Q: What does DFT-PBEsol give for AgAu₃Ga₃ [No. 42]?
A: The electronic density of states near the Fermi level (within about 0.4 eV) is 0.370 states/eV per atom.